* orthorhombic BaCu₅Al₂ (Immm): r2SCAN mean Bader atomic volume of barium 24.4 Å³, mean Bader atomic volume of copper 18.2 Å³, mean Bader atomic volume of aluminum 12.0 Å³
* orthorhombic Bi₂TeO₆ (Cmce): r2SCAN mean Bader atomic volume of bismuth 17.8 Å³, mean Bader atomic volume of tellurium 8.6 Å³, mean Bader atomic volume of oxygen 12.8 Å³
* monoclinic CsAgTiTe₃ (P2₁/m): r2SCAN+rVV10 mean Bader atomic volume of cesium 38.0 Å³, mean Bader atomic volume of silver 21.1 Å³, mean Bader atomic volume of titanium 11.3 Å³, mean Bader atomic volume of tellurium 40.3 Å³
* Tl3ErSb2S6 (C2/m): r2SCAN+rVV10 mean Bader atomic volume of thallium 29.1 Å³, mean Bader atomic volume of erbium 15.0 Å³, mean Bader atomic volume of antimony 20.0 Å³, mean Bader atomic volume of sulfur 27.1 Å³
* rhombohedral La₂Pt₁₅Ag₂ (R3̄m): r2SCAN mean Bader atomic volume of lanthanum 19.7 Å³, mean Bader atomic volume of platinum 17.6 Å³, mean Bader atomic volume of silver 15.7 Å³
* monoclinic Ba₃Ac₂UAs₆ (C2/m): r2SCAN+rVV10 mean Bader atomic volume of barium 29.2 Å³, mean Bader atomic volume of actinium 27.1 Å³, mean Bader atomic volume of uranium 21.1 Å³, mean Bader atomic volume of arsenic 38.2 Å³
* Rh3Si7 (Im-3m): r2SCAN mean Bader atomic volume of rhodium 18.1 Å³, mean Bader atomic volume of silicon 13.0 Å³
* LiAg3Te2 (C2/m): r2SCAN mean Bader atomic volume of lithium 4.6 Å³, mean Bader atomic volume of silver 20.5 Å³, mean Bader atomic volume of tellurium 40.3 Å³
* tetragonal Sr₂Ag₃In₄Ge (P4̄m2): r2SCAN mean Bader atomic volume of strontium 21.1 Å³, mean Bader atomic volume of silver 26.4 Å³, mean Bader atomic volume of indium 26.3 Å³, mean Bader atomic volume of germanium 26.6 Å³
* rhombohedral Ca₃HfTa₃N₈ (R3̄m): r2SCAN mean Bader atomic volume of calcium 11.8 Å³, mean Bader atomic volume of hafnium 10.1 Å³, mean Bader atomic volume of tantalum 10.2 Å³, mean Bader atomic volume of nitrogen 14.6 Å³
* Sc3CSe2 (C2/m): r2SCAN mean Bader atomic volume of scandium 10.6 Å³, mean Bader atomic volume of carbon 19.7 Å³, mean Bader atomic volume of selenium 27.4 Å³
* Ce2Pt2In (P4/mbm): r2SCAN mean Bader atomic volume of cerium 20.0 Å³, mean Bader atomic volume of platinum 25.9 Å³, mean Bader atomic volume of indium 26.0 Å³
* orthorhombic Nb₂MnPt₃ (Cmmm): r2SCAN mean Bader atomic volume of niobium 13.1 Å³, mean Bader atomic volume of manganese 11.0 Å³, mean Bader atomic volume of platinum 18.9 Å³
* hexagonal AcPd₃Au₂ (P6/mmm): r2SCAN mean Bader atomic volume of actinium 24.2 Å³, mean Bader atomic volume of palladium 18.8 Å³, mean Bader atomic volume of gold 20.0 Å³
* hexagonal Cs₂TcH₉ (P6̄2m): r2SCAN mean Bader atomic volume of cesium 40.7 Å³, mean Bader atomic volume of technetium 12.8 Å³, mean Bader atomic volume of hydrogen 10.0 Å³
* trigonal CrW₂O₆ (P3): r2SCAN+U mean Bader atomic volume of chromium 7.6 Å³, mean Bader atomic volume of tungsten 10.4 Å³, mean Bader atomic volume of oxygen 11.6 Å³